Calculated properties

Task: estimate the r2SCAN result for Ca₄YZn₅ (space group No. 123).
Answer: width of hyperbolic range 0.00 eV and mean interband ε2 from 800 to 2500 nm 18

Q: What does r2SCAN give for Y2NiPt (space group Pmn21)?
A: The width of hyperbolic range is 0.00 eV and the mean interband ε2 from 800 to 2500 nm is 35.